When Nb₂C (diniobium carbide) (P3̄m1) ((0001)-plane biaxial strain: +0.8%) is calculated with MACE-MPA-0 (machine-learned potential), the minimum optical phonon frequency ω_min at the Γ point (imaginary modes negative) is 150.7 cm-1.
When CuTaS3 (Amm2) is calculated with PET-OMat-S (machine-learned potential), the minimum optical phonon frequency ω_min at the Γ point (imaginary modes negative) is 57.28 cm-1.
When Al₂AsSb (P3m1) is calculated with PET-OMAD-S (machine-learned potential), the minimum optical phonon frequency ω_min at the Γ point (imaginary modes negative) is 57.20 cm-1.
We ran PET-OMAD-S (machine-learned potential) on a sheet of TaWMoS6 (-1.2% biaxial strain in its plane) and found that its minimum optical phonon frequency ω_min at the Γ point (imaginary modes negative) is 92.48 cm-1.
We ran PBE on NaFeAs (sodium iron arsenide) (P4/nmm) (-2% uniaxial strain parallel to [001]) (remark: doubtful) and found that its minimum optical phonon frequency ω_min at the Γ point (imaginary modes negative) is 140.2 cm-1.
When NiAg₃ (P4/mmm) (-1% uniaxial strain parallel to [110]) is calculated with PBEsol, the minimum optical phonon frequency ω_min at the Γ point (imaginary modes negative) is 91.55 cm-1.
When h-scandium nitride (-3% uniaxial strain parallel to [0001]) is calculated with PBEsol, the minimum optical phonon frequency ω_min at the Γ point (imaginary modes negative) is 288.7 cm-1.
When MgCd₃S₂Se₂ (P3m1) is calculated with PET-OMAD-S (machine-learned potential), the minimum optical phonon frequency ω_min at the Γ point (imaginary modes negative) is 27.96 cm-1.